Crystal, Space group, System, Theory, Lowest optical-branch frequency at the BZ center (negative for an imaginary mode) [cm-1]
TiNa4P2O9, "Cmme, orthorhombic", +2% uniaxial strain along [001], PET-OMAD-S (machine-learned potential), -99.12
ordered AlAs0.5Sb0.5, "R3m, rhombohedral", -, PBEsol, 56.25
Sn2Ge5Si5, "P3m1, trigonal", -, LDA, 39.70
ordered CuIn0.5Ga0.5O2, "P-3m1, trigonal", +2.4% uniaxial strain along [1-100], PBEsol, 41.39
C15 Laves phase V2Ta, -, +2% uniaxial strain along [001], AM05, 152.8
ordered W0.5Mo0.5O2, "P-6m2, hexagonal", +1% uniaxial strain along [1-100], r2SCAN+rVV10, 29.68
FeCo6, Cmcm, -, MEAM (force field), 40.70
WGe2 (tungsten digermanide), "I4/mmm, tetragonal", -, r2SCAN, 168.3